{"compound": "monoclinic SrSnS2", "space_group": "Cm, No. 8", "method": "HSE06", "calculated band gap [eV]": 0.9}
{"compound": "Ti4Ru5Ga", "space_group": "P4/mmm", "method": "PET-OMat-S (machine-learned potential)", "formation energy [eV/atom]": -0.7}
{"compound": "Ir2Co5", "space_group": "R-3m", "system": "(11-20) surface, 3.9 Å film", "method": "PBEsol+DMFT", "largest lasting moment of a d shell in the paramagnet [μB]": 1.286, "largest instantaneous moment of a d shell [μB]": 1.789, "mass enhancement of the quasiparticles": 2.788}
{"compound": "(100)-oriented tetragonal BaAu2GaGe surface", "space_group": "P4/nmm, No. 129", "system": "9.2 Å film", "method": "TM", "calculated band gap [eV]": 0.0}
{"compound": "tetragonal Ti6Fe2Co3Ir", "space_group": "I4mm, No. 107", "method": "PBEsol", "density of states within about 0.4 eV of the Fermi level [states/eV per atom]": 0.896, "spin polarisation near the Fermi level [%]": 22.43, "largest spin moment on one atom [μB]": 1.022, "energy of mixing from Ti3FeIr2 and Ti3FeCo2 in the P4/mmm structure [meV/atom]": -5.558}
{"compound": "CaMg2Cu2", "space_group": "I4/mmm", "method": "OFR2", "density of states within about 0.2 eV of the Fermi level [states/eV per atom]": 0.469}
{"compound": "tetragonal Mg5Pd4Sn", "space_group": "P4/mmm, No. 123", "method": "OFR2", "density of states within about 0.4 eV of the Fermi level [states/eV per atom]": 0.307}
{"compound": "CaSb2O4", "space_group": "C2/m", "system": "sheet, 1 layer", "method": "r²SCAN+rVV10", "remark": "doubtful", "mean electron effective mass [m_e]": 1.35}
{"compound": "(11-20)-oriented trigonal TiNbNi2Zn2 surface", "space_group": "P-3m1, No. 164", "system": "8.5 Å film", "method": "r2SCAN", "mean distance to the nearest neighbour [Å]": 2.481, "distance between the film's outermost nuclei [Å]": 6.823, "shortest distance between two atoms [Å]": 2.415}
{"compound": "Sr2AgGa3Al4", "space_group": "P-4m2", "system": "Li substituting for Ag, 1 in 4", "method": "r²SCAN+SOC", "substitution energy [eV]": 0.2}
{"compound": "Sr2GeO4", "space_group": "P21/c", "system": "Pd substituting for Ge, 1 in 4", "method": "SevenNet-0 (machine-learned potential)", "substitution energy [eV]": 5.7}
{"compound": "Hf2FeIn", "space_group": "P4/mmm", "system": "(110) surface, 10.7 Å film", "method": "HISS", "work function [eV]": 4.4}
{"compound": "monoclinic Ag2In9Pb", "space_group": "Cm, No. 8", "system": "close pair", "method": "MACE-MPA-0 (machine-learned potential)", "interaction energy of the pair (negative for attraction) [eV]": 0.021}
{"compound": "(101)-oriented tetragonal MgTaN2 surface", "space_group": "I4_1/amd, No. 141", "system": "3.8 Å film", "method": "r2SCAN", "surface energy [J/m2]": 2.5}
{"compound": "rhombohedral Sn3SiS6", "space_group": "R3, No. 146", "method": "r²SCAN+rVV10", "remark": "doubtful: it relaxed to a cell whose proportions differ from the given one's by over 8%", "formation energy [eV/atom]": -0.5}
{"compound": "trigonal NbMo3Se6Te2", "space_group": "P3m1, No. 156", "system": "neutral Mo_{Se} (site 4 of 6), 36-atom cell", "method": "HSE03", "remark": "doubtful: the cells may differ in a second way, such as a distortion that only some of them made, so their differences needn't come from the stated change", "density of states within about 0.4 eV of the Fermi level [states/eV per atom]": 0.135}
{"compound": "tetragonal RbK2OCl", "space_group": "P4/mbm, No. 127", "method": "HSE06", "elastic constant C44 [GPa]": 10.83, "Poisson's ratio (Hill average)": 0.256, "longitudinal speed of sound in a polycrystal [km/s]": 3.801, "transverse speed of sound in a polycrystal [km/s]": 2.178, "elastic Debye temperature [K]": 235.8}
{"compound": "monoclinic Pd7Ni5", "space_group": "C2/m, No. 12", "method": "MACE-MPA-0 (machine-learned potential)", "lowest optical phonon at the zone centre (negative if imaginary) [cm⁻¹]": 44.11}
{"compound": "LaNi2Al3", "space_group": "P6/mmm", "system": "neutral Al-on-Ni antisite, 54-atom cell", "method": "OFR2", "density of states within about 0.4 eV of the Fermi level [states/eV per atom]": 0.598}
{"compound": "δ-Al3Ni2", "space_group": "P-3m1", "system": "Bi-on-Al substitution (6-fold site), 1/18 substitution", "method": "r²SCAN+SOC", "density of states within about 0.4 eV of the Fermi level [states/eV per atom]": 0.252}
{"compound": "tetragonal CaIrSn", "space_group": "P4/nmm, No. 129", "method": "MACE-MPA-0 (machine-learned potential)", "shear modulus (Hill average) [GPa]": 25.02, "Young's modulus (Hill average) [GPa]": 64.23, "elastic constant C11 [GPa]": 93.18, "elastic constant C12 [GPa]": 20.61, "elastic constant C13 [GPa]": 35.19, "elastic constant C33 [GPa]": 77.03}
{"compound": "(11-20)-oriented hexagonal Sc2TeSe surface", "space_group": "P6_3/mmc, No. 194", "system": "5.8 Å film", "method": "HSE06", "remark": "doubtful: it includes the strain energy of another functional's geometry", "surface energy [J/m2]": 0.8}
{"compound": "Ta3GeSi5", "space_group": "C2", "method": "r2SCAN", "formation energy [eV/atom]": -0.4}
{"compound": "orthorhombic BaTeS3", "space_group": "Pnma, No. 62", "method": "PBEsol", "calculated widest gap near the Fermi level [eV]": 1.753, "calculated gap between filled and empty levels [eV]": 1.753}
{"compound": "orthorhombic BaCaZnSe3", "space_group": "Cmcm, No. 63", "system": "Sr_{Ba}, 1 in 6", "method": "SOGGA11", "calculated widest gap near the Fermi level [eV]": 1.990, "calculated gap between filled and empty levels [eV]": 1.990}
{"compound": "(11-20)-oriented hexagonal Ba4Rh2AuZn surface", "space_group": "P-6m2, No. 187", "system": "6.8 Å film", "method": "PBEsol", "surface energy [J/m2]": 0.6}
{"compound": "orthorhombic Ag3BrI2", "space_group": "Imm2, No. 44", "method": "PET-OMAD-S (machine-learned potential)", "remark": "without LO-TO splitting", "highest zone-center phonon frequency [cm-1]": 132}
{"compound": "Ti4CoBi2", "space_group": "C2/c", "system": "neutral Ti vacancy, 28-atom cell, from the pure elements", "method": "r2SCAN", "formation energy [eV]": 1.9}
{"compound": "Fe3IrSi4", "space_group": "R3", "system": "Ge substituting for Si (next to 6 Fe, 1 Ir and 6 Si), 1 in 16", "method": "MACE-MPA-0 (machine-learned potential)", "substitution energy [eV]": 0.9}
{"compound": "tetragonal Ti4PtZn", "space_group": "P4/mmm, No. 123", "method": "SevenNet-l3i5 (machine-learned potential)", "elastic constant C44 [GPa]": 62.05, "Poisson's ratio (Hill average)": 0.376, "longitudinal speed of sound in a polycrystal [km/s]": 4.878, "transverse speed of sound in a polycrystal [km/s]": 2.172, "elastic Debye temperature [K]": 287.7}
{"compound": "(100)-oriented orthorhombic Hf2IrSi2 surface", "space_group": "Immm, No. 71", "system": "7.5 Å film", "method": "HSE12+SOC", "calculated band gap [eV]": 0.0}
{"compound": "monoclinic Ba2Pd2SeS3", "space_group": "Pm, No. 6", "method": "r2SCAN", "volume [Å³/atom]": 27}